At the r²SCAN level, InGa2Te2Se (Cm) (remark: doubtful: it includes the strain energy of another functional's geometry) shows an energy of formation of -0.51 eV per atom.